Calculated properties

At the r2SCAN+rVV10 level, Ga15P5Se11 in #8 shows a cohesive energy of 3.59 eV/atom.